Computed values

formula	space group	case	functional	remark	result
trigonal O₆PbSrTe	P312	+3% shear strain between [0001] and [11-20]	r²SCAN	-	mean distance to the nearest neighbour 2.030 Å; shortest distance from Sr to its first shell of neighbours 2.523 Å; longest distance from Sr to its first shell of neighbours 2.609 Å
trigonal AcO₆ScSe	P312	on the lattice of AcScTeO6	r²SCAN	-	mean distance to the nearest neighbour 1.951 Å; mean distance from the Se site to its 6 nearest neighbours 1.832 Å
tetragonal As₄BeHgPb₂	I4̄2m	on the lattice of BeHgSn2As4	r²SCAN	-	mean distance to the nearest neighbour 2.383 Å; mean distance from the Pb site to its 4 nearest neighbours 2.679 Å
orthorhombic SSc₂Se₂	Immm	+3% biaxial strain in the (001) plane, other dimensions held	r²SCAN	-	mean distance to the nearest neighbour 2.663 Å; shortest distance from S to its first shell of neighbours 2.645 Å; longest distance from S to its first shell of neighbours 2.645 Å
LiScSn2O6	R3	+2.4% uniaxial strain along [0001], other dimensions held	HSE	-	mean distance to the nearest neighbour 2.047 Å; shortest distance from Li to its first shell of neighbours 2.058 Å; longest distance from Li to its first shell of neighbours 2.058 Å
cubic F₆FeTa	Fm3̄m	+2% uniaxial strain along [001], other dimensions held	r²SCAN	-	mean distance to the nearest neighbour 1.971 Å; shortest distance from Ta to its first shell of neighbours 1.951 Å; longest distance from Ta to its first shell of neighbours 1.967 Å
tetragonal AlIn₂NP₂	I4̄m2	on the lattice of In2AlNAs2	r²SCAN	-	mean distance to the nearest neighbour 2.352 Å; mean distance from the P site to its 4 nearest neighbours 2.489 Å
tetragonal AgCoSn₄	P4/mmm	on the lattice of CoCuSn4	r²SCAN	-	mean distance to the nearest neighbour 2.675 Å; mean distance from the Ag site to its 8 nearest neighbours 2.779 Å
AlNbO4	Cmmm	+3% uniaxial strain along [100], other dimensions held	HSE	-	mean distance to the nearest neighbour 1.957 Å; shortest distance from Nb to its first shell of neighbours 1.973 Å; longest distance from Nb to its first shell of neighbours 1.999 Å
FrRbTiCl6	F-43m	on the lattice of FrCsTiCl6	r²SCAN	-	mean distance to the nearest neighbour 2.655 Å; mean distance from the Rb site to its 12 nearest neighbours 3.697 Å
monoclinic Cd₃PbSe₂Te₂	Cm	on the lattice of PbGe3Se2Te2	GGA-PBEsol	-	mean distance to the nearest neighbour 2.895 Å; mean distance from the Cd site to its first shell of neighbours 2.905 Å
SiP	R3m	on the lattice of GeP	r2SCAN+rVV10	-	mean distance to the nearest neighbour 2.301 Å; mean distance from the Si site to its 4 nearest neighbours 2.318 Å
TiMnTe4	P-3m1	+0.75% shear strain between [11-20] and [0001]	r2SCAN+rVV10	-	mean distance to the nearest neighbour 2.731 Å; shortest distance from Ti to its first shell of neighbours 2.773 Å; longest distance from Ti to its first shell of neighbours 2.775 Å
rhombohedral As₈Ga₇In	R3m	on the lattice of InGa7P8	r²SCAN	-	mean distance to the nearest neighbour 2.371 Å; mean distance from the As site to its 4 nearest neighbours 2.387 Å
orthorhombic GeLi₂Se₂Te	Imm2	+3% biaxial strain in the (001) plane, other dimensions held	r²SCAN	-	mean distance to the nearest neighbour 2.472 Å; shortest distance from Te to its first shell of neighbours 2.703 Å; longest distance from Te to its first shell of neighbours 2.947 Å
BaNi3O4	Cmmm	on the lattice of BaCu3O4	r²SCAN	-	mean distance to the nearest neighbour 1.993 Å; mean distance from the Ni site to its 4 nearest neighbours 1.907 Å
Ge2S3Te	Pm	on the lattice of Hf2S3Te	r2SCAN+D3(BJ)	-	mean distance to the nearest neighbour 2.500 Å; mean distance from the Ge site to its first shell of neighbours 2.527 Å
W6PtAl	Pm-3	on the lattice of Nb6PtAl	r²SCAN	-	mean distance to the nearest neighbour 2.636 Å; mean distance from the W site to its 14 nearest neighbours 3.008 Å
cubic HgSn	Pm3̄m	-	r²SCAN	doubtful	mean distance to the nearest neighbour 3.224 Å
orthorhombic AgC₄N₄Pt	Cmcm	on the lattice of NiAgC4N4	r2SCAN+D3(BJ)	-	mean distance to the nearest neighbour 1.312 Å; mean distance from the Pt site to its 4 nearest neighbours 1.930 Å
LaZnAs	P3m1	on the lattice of LaAuAs	GGA-PBEsol	-	mean distance to the nearest neighbour 2.748 Å; mean distance from the Zn site to its 3 nearest neighbours 2.545 Å
monoclinic Ge₂Si₂TaTi	C2	on the lattice of ZrTiGe2Si2	r²SCAN	-	mean distance to the nearest neighbour 2.635 Å; mean distance from the Ta site to its 10 nearest neighbours 2.814 Å
tetragonal HfO₃Sr	-	+1.5% biaxial strain in the (110) plane, other dimensions held	r²SCAN	-	mean distance to the nearest neighbour 2.203 Å; shortest distance from O to its first shell of neighbours 2.077 Å; longest distance from O to its first shell of neighbours 2.105 Å
orthorhombic Nb₂P₄WZr	Pmm2	on the lattice of TaNb2WP4	r²SCAN	-	mean distance to the nearest neighbour 2.498 Å; mean distance from the Zr site to its 6 nearest neighbours 2.578 Å
trigonal O₂Pd	P3̄m1	on the lattice of NiO2	r2SCAN+D3(BJ)	-	mean distance to the nearest neighbour 1.964 Å; mean distance from the Pd site to its 6 nearest neighbours 1.964 Å
tetragonal AlGaGe₂Ta₈	P422	+2.4% biaxial strain in the (001) plane, other dimensions held	r²SCAN	-	mean distance to the nearest neighbour 2.670 Å; shortest distance from Ta to its first shell of neighbours 2.725 Å; longest distance from Ta to its first shell of neighbours 3.429 Å
trigonal SeZn	P3m1	on the lattice of ZnS	r²SCAN	-	mean distance to the nearest neighbour 2.333 Å; mean distance from the Se site to its 4 nearest neighbours 2.334 Å
tetragonal Ca₄IrLa₄Ru	I4/mmm	+1% biaxial strain in the (001) plane, other dimensions held	r²SCAN	-	mean distance to the nearest neighbour 3.052 Å; shortest distance from Ru to its first shell of neighbours 2.772 Å; longest distance from Ru to its first shell of neighbours 2.983 Å
orthorhombic GeMgO₄Pb	Pmc2₁	on the lattice of CdPbGeO4	r²SCAN	-	mean distance to the nearest neighbour 2.042 Å; mean distance from the Mg site to its 7 nearest neighbours 2.400 Å
cubic Ir₂Na	Fd3̄m	on the lattice of NaPt2	r²SCAN	-	mean distance to the nearest neighbour 2.807 Å; mean distance from the Ir site to its 6 nearest neighbours 2.654 Å
trigonal MoSSe₃Ti	P3m1	+1.6% biaxial strain in the (0001) plane, other dimensions held	r2SCAN+D3(BJ)	-	mean distance to the nearest neighbour 2.512 Å; shortest distance from Se to its first shell of neighbours 2.548 Å; longest distance from Se to its first shell of neighbours 2.578 Å
rhombohedral Au₂PdZn₂	R3̄m	-1.5% biaxial strain in the (0001) plane, other dimensions held	r²SCAN	-	mean distance to the nearest neighbour 2.590 Å; shortest distance from Au to its first shell of neighbours 2.583 Å; longest distance from Au to its first shell of neighbours 3.255 Å